First-principles data

Q: What does r2SCAN meta-GGA give for Si substituting for Rh at the Σ3 (111)[1-10] symmetric tilt grain boundary in CsCl-type RhAl (substituting on the most compressed Rh site, one solute atom per 0.61 nm²) (remark: not checked against measurements; the solute relaxes over 1 Å off that site)?
A: The impurity segregation energy with respect to a substitutional lattice site in bulk RhAl (negative if bound) is -2.27 eV.

Task: estimate the DD-RSH-CAM result for O on F's site in rutile MgF2 (space group P42/mnm).
Answer: dNN(O–Mg) at q = +1 2.15 angstrom, Δr(O) from the lattice site, q = +1 0.42 angstrom, dNN(O–Mg) at q = 0 2.03 angstrom, Δr(O) from the lattice site, q = 0 0.02 angstrom, dNN(O–Mg) at q = -1 1.85 angstrom and Δr(O) from the lattice site, q = -1 0.01 angstrom

Q: What does r²SCAN+rVV10 give for the band of the Mo-F stretch of F bonded to Mo (mixed with the bend of OH bonded to two Al; the lower in wavenumber of 2 such; one mode per cell) at the reacting site after the step O-H* + MoF6 → O-MoF5* + HF on hydroxylated α-Al2O3(0001), with 15.3 bridging OH per nm² (1.4 nm² cell) (remark: such values missed their lab check in r2SCAN+rVV10; the product may have lower forms; less sure, as it couples to atoms that were held)?
A: The harmonic frequency ω is 575 cm⁻¹.

Q: What does CCSD(T)//ωB97X-D3(BJ) give for dissociative ionization of gaseous ZnCl(NH₂) to ZnCl⁺ + NH₂ + 2e⁻ by electron impact (remark: not checked against measurements)?
A: The thermochemical reaction threshold ΔE(0 K) is 12.50 eV.

Task: estimate the r²SCAN+rVV10 result for SiH₂I₂ on the 0.5 ML threefold-O (2×1) precovered W(110) surface (coverage 0.88 per nm², reacted: split into SiH2I (on W) and I (on W), 1 I-Si bond opened) (remark: not checked against measurements; other products may be lower).
Answer: energy of reactive adsorption from the gas phase, negative for exothermic adsorption -2.50 eV

Task: estimate the transition-state theory on optB88-vdW//r²SCAN+rVV10 result for MoO2Cl2 adsorbed on a full inhibitor layer of butylamine (bound by BuNH2 → C4H10N* + ½ H2; 5.9 per nm²), less one molecule per cell, on bare molybdenum(110) (1.54 nm² surface unit cell) (remark: not checked against measurements; it binds more strongly between the inhibitors; the adsorbed precursor is ionized, so this holds only at about one per cell; with estimated vibrations).
Answer: Arrhenius parameter Ea of molecular desorption at 400 °C 0.88 eV, log10 k_des (k_des in s⁻¹) for desorption of the intact molecule at 250 °C 7.9, log10 k_des (k_des in s⁻¹) for desorption of the intact molecule at 400 °C 9.8 and log10 k_des (k_des in s⁻¹) for desorption of the intact molecule at 550 °C 11.0

Q: What does scalar-relativistic CCSD(T) give for a pair of neutral Os and Au atoms in vacuum (lowest electronic state found, unrestricted calculation) (remark: unlike r2SCAN's)?
A: The number of spin-up minus spin-down electrons with the atoms 1.5 Å apart is 1.

Q: What does ωB97M-V//ωB97X-D3(BJ) give for the vapor-phase oxidative addition (OA) step Rh(CH₂CHCH₂)(CO)₂ + H₂O → RhH(CH₂CHCH₂)(OH)(CO)₂ (remark: this method missed its lab check on activation energies)?
A: The activation enthalpy ΔH‡ at 298 K for the singlet pathway from isolated reactants is 175.9 kJ/mol.

Task: estimate the transition-state theory on r²SCAN+rVV10 result for the reaction RuO4 → RuO3* + O* at a full inhibitor layer of pyridine (bound by pyridine → pyridine*; 2.5 per nm²) on bare Ru(0001) (1.57 nm² cell, gas at 10 Pa) (remark: not checked against measurements; an unconfirmed saddle; other bonds change too; with estimated vibrations).
Answer: common logarithm of the net per-site reaction rate in s⁻¹ at 150 °C, competition from other reactions ignored 4.3, common logarithm of the net per-site reaction rate in s⁻¹ at 250 °C, competition from other reactions ignored 4.2 and common logarithm of the net per-site reaction rate in s⁻¹ at 350 °C, competition from other reactions ignored 4.1

Task: estimate the rev-vdW-DF2 result for Cl in place of one Ni atom in the top plane of the Ni-terminated δ-Ni2Si(100) surface (axes b < a < c, Cl relaxes off the site) (remark: this method missed its lab check on pure metals; the clean slab may be magnetic; metastable, as the impurity lies lower away from the site).
Answer: ΔE_sub for μ(Cl) = E(HCl gas) − ½ E(H₂ gas) and μ(Ni) = E(FM solid Ni) -0.56 eV

Task: estimate the rev-vdW-DF2 result for Ta(CH₃OH)(CH₃O)(NH₂) adsorbed on the N-terminated (101̄1) surface of ε-TaN.
Answer: Bader net charge Q_ads 0.77 e, Δφ on adsorption at 1.12 nm² per adsorbate -1.08 eV and top harmonic vibrational frequency of the adsorbed species 3428 cm⁻¹

Task: estimate the ωB97M-V//ωB97X-D3(BJ) result for gaseous AlMe2(OSiMe3) (name: dimethyl(trimethylsiloxo)aluminium).
Answer: C 2p character of the orbital vacated on vertical ionization 63 %, O 2p character of the orbital vacated on vertical ionization 22 %, C 2s character of the orbital vacated on vertical ionization 5 %, H 1s character of the orbital vacated on vertical ionization 4 % and rms radius of the hole orbital for vertical ionization 2.4 angstrom

Q: What does RPBE ΔSCF on r²SCAN+rVV10 geometries give for a C atom (bonded to 4 C) of gaseous dicobalt hexacarbonyl tert-butylacetylene (CCTBA) (isolated molecule)?
A: The C 1s CEBE (vs. vacuum, calibrated to one measured line) is 291.10 eV and the C 1s chemical shift referenced to the carbon atom bonded to 4 H in the free CH₄ molecule is 0.26 eV.

Q: What does HSE06 + Boltzmann transport with a constant mean free path give for tetragonal LuPt₂Si₂ (space group I4/mmm) (relaxed using the r2SCAN functional) (remark: not checked against measurements)?
A: The orbital magnetoresistance with the field perpendicular to the current (three-axis average, field × mean free path = 100 T nm) is 0.89 %, the orbital magnetoresistance with the field perpendicular to the current (three-axis average, field × mean free path = 1000 T nm) is 32 %, the longitudinal orbital magnetoresistance Δρ/ρ at Bℓ = 100 T nm, averaged over three axes is 0.34 % and the longitudinal orbital magnetoresistance Δρ/ρ at Bℓ = 1000 T nm, averaged over three axes is 11 %.

Q: What does ωB97M-V//r²SCAN+rVV10 give for the reaction O-H* + MoOCl4 → O-MoOCl3* + HCl on methylated a-SiO₂ (SiOCH model) with 2.8 Si-CH₃ and 1.4 OH per nm² (1.45 nm² surface unit cell) (remark: not checked against measurements; one patch of a glass that a learned potential made; the slab may have a lower form)?
A: The reaction energy from the separated reactants to the adsorbed products is -0.61 eV, the reaction energy from the separated reactants to the separated products is -0.36 eV and the byproduct desorption energy, E_des is 0.25 eV.

Task: estimate the r²SCAN+rVV10 result for a surface O atom (bonded to 2 Zr, and to Zr of the adsorbate; 0.4 Å below the adsorbate-free surface's top heavy atom) beside the adsorbed product of the step (O)2Zr(NMe2)2* + H2O → (O)2Zr(NMe2)(OH)* + HNMe2 (earlier: Zr(NMe2)4 binds at O-H and loses NMe2 as HNMe2, then the grafted group loses NMe2 as HNMe2 to another O-H) on hydroxylated monoclinic ZrO₂ (1̄11) facet with 4.5 μ-OH groups per nm² (at a coverage of 0.75/nm²) (remark: the product may have lower forms).
Answer: smallest bonded O–Zr distance 2.03 angstrom, longest O-Zr bond distance 2.23 angstrom and bond length between surface O and adsorbate Zr 2.05 angstrom

Q: What does r²SCAN+rVV10 give for the reaction pyrrole → NC4H4* + H* (by N-H scission, opening one of the surface's Si-N bonds) on amorphous Si3N4 with 4.3 NH2 and 4.3 NH per nm² (1.16 nm² cell) (remark: not checked against measurements; its edge-sharing tetrahedra may be unusually reactive; one patch of a glass that a learned potential made; the slab has a lower form)?
A: The reaction energy to the adsorbed products relative to the separated reactants (annealed surface) is -0.71 eV.

Task: estimate the ωB97X-D3(BJ) result for gaseous In(CH2SiMe3)Cl2⁻ (doublet, anion of: dichloro(trimethylsilylmethyl)indium).
Answer: In–C distance (center to ligand) 2.202 angstrom, distance from the In centre to the nearest ligand Cl atom 2.464 angstrom, longest In–Cl distance from the central atom to a ligand 2.469 angstrom, smallest ∠(C–In–Cl) 103 °, largest C–In–Cl bond angle 110 ° and ∠Cl–In–Cl 105 °

Task: estimate the HSE06-D3(BJ) on r²SCAN+rVV10 geometries result for a stack of two identically oriented 1H-WSe₂ monolayers with no lateral offset (+4% in-plane biaxial strain, sites labeled bottom to top, uppercase for anions and lowercase for cations) (remark: not checked against measurements; sensitive to the layer spacing, which this method didn't relax).
Answer: relative stacking energy (AbA BcB set to zero) 153.98 meV per unit cell

Task: estimate the ωB97X-D3(BJ) result for gaseous AsH2(SiMe3) (name: (trimethylsilyl)arsine).
Answer: energy of zero-point vibrations 3.480 eV

Q: What does PW6B95-D3(BJ)//ωB97X-D3(BJ) give for the gas-phase ligand exchange Ir(hfac)(CO)2 + AlH3 → IrH(CO)2 + AlH2(hfac) (hfac: hexafluoroacetylacetonate) (remark: not checked against measurements)?
A: The relative enthalpy ΔH of the singlet TS in step 1 of 2 at 298 K (separated reactants as zero) is -27.7 kJ/mol.

Task: estimate the ωB97M(2)//PBE0-D3(BJ) result for the gas-phase reaction AuMe3(PMe3) + NH3 → AuMe2(NH2)(PMe3) + CH4 (remark: not checked against measurements).
Answer: reaction enthalpy ΔHr at T = 298 K -7.3 kJ/mol

Q: What does PW6B95-D3(BJ)//ωB97X-D3(BJ) give for the gas-phase abstraction reaction of RuF₅ with SiH₃ to give RuF₄ and SiH₃F (remark: the same calculation in ωB97M-V missed its lab check on transition metals' reaction enthalpies)?
A: The enthalpy change of the reaction at 298 K is -372.4 kJ/mol.

Q: What does r²SCAN-D4//ωB97X-D3(BJ) give for the gas-phase dissociative electron attachment e⁻ + Fe(dmbd) → Fe⁻ + dmbd (dmbd: 2,3-dimethylbutadiene) (remark: not checked against measurements)?
A: The thermochemical reaction threshold ΔE(0 K) is 1.08 eV.

Task: estimate the harmonic transition-state theory on optB88-vdW//rev-vdW-DF2 result for SiHF(ads) → SiF(ads) + H(ads) on the Rh(111) surface (remark: the same calculation in rev-vdW-DF2 missed its lab check on barriers; the saddle is mainly another motion than the bond's breaking).
Answer: log10 k_fwd (s⁻¹) at 200 °C 12.1, log10 k_fwd (s⁻¹) at 300 °C 12.2, log10 k_fwd (s⁻¹) at 400 °C 12.2 and log₁₀(k_−1/s⁻¹), reverse step, per site with θ = 1 for each reacting adsorbate, T = 300 °C 5.2

Task: estimate the B2GP-PLYP-D3(BJ)//ωB97X-D3(BJ) result for the gas-phase dissociative ionization e⁻ + AuMe(PF3) → Au(PF3) + CH3⁺ + 2 e⁻ (remark: not checked against measurements).
Answer: thermochemical reaction threshold ΔE(0 K) 13.12 eV

Q: What does ωB97M-V/SMD//B3LYP-D4 give for the third transition state in the aqueous cleavage of the Si-H bond of SiH3-H by OH⁻ (3 further explicit waters, etchant at 1 mol/L, associative path; at this point: H transfer)?
A: The IAO charge on the central Si atom is 1.01 e and the IAO partial charge of the leaving hydrogen atom is -0.43 e.

Task: estimate the r2SCAN meta-GGA result for Al substituting for Si at the (114)[1-10] symmetric tilt grain boundary in C11b WSi2 (one solute atom per 0.82 nm²) (remark: not checked against measurements).
Answer: E_seg,min (from a substitutional site in bulk WSi₂, negative if bound) -0.02 eV

Task: estimate the PBEsol on r²SCAN geometries result for Mo_i in amorphous Ni₆₀Nb₄₀ (inserted into the largest voids, then relaxed, average over sites) (remark: not checked against measurements; a learned potential made the glass).
Answer: solution energy relative to bulk Mo 0.81 eV

Q: What does r2SCAN meta-GGA give for orthorhombic Pd₃P (space group Pnma) (structure optimized with r2SCAN, axes chosen so that b > a > c)?
A: The G/A (ballistic) across (111) is 0.432 ×10¹⁵ S/m².

Q: What does r²SCAN on r²SCAN+rVV10 geometries give for an O atom (bonded to N) of intact adsorbed N2O on amorphous HfO2 with 6.7 OH per nm² (coverage 0.84 per nm²) (remark: one small patch, and a learned potential made the glass)?
A: The initial-state Bader charge of O (no core hole) is -0.34 e.

Task: estimate the r²SCAN+rVV10 result for the etch step *GaF + HF(g) → *GaF-F + H (on 1 N) (HF splitting its H-F bond; once the site has reacted with 1 HF) on bare GaN(101̄0) slab (0.99 nm² supercell) (remark: not checked against measurements; other bonds change too).
Answer: product energy minus the sum of the isolated reactant energies -2.29 eV